formula  space group  system  theory  largest principal value of the lattice thermal conductivity tensor at 300 K (HSE06, phonon BTE) [W/(m K)]  average lattice thermal conductivity without isotope scattering at 300 K from the Boltzmann transport equation using HSE06 [W/(m K)]  proportion of heat-carrying phonon scattering due to 4-phonon interactions at 300 K (Peierls-Boltzmann equation, HSE06 hybrid functional) [%]  phonon MFP at 50% of cumulative κL at 300 K from the HSE06 Boltzmann transport equation [nm]  lattice thermal conductivity κa at 300 K (Boltzmann transport, HSE06 hybrid functional) [W/(m K)]  lattice thermal conductivity κb at 300 K from HSE06 BTE calculations [W/(m K)]
orthorhombic ZnGa₂GeN₄  Pmn2₁  temperature: 300  HSE06  95.58  101.28  3.4  597.9  90.18  92.45
cubic Be₃WN₄  P4̄3m  temperature: 300, grain: 20  HSE06  57.46  58.98  3.0  160.6  57.46  57.46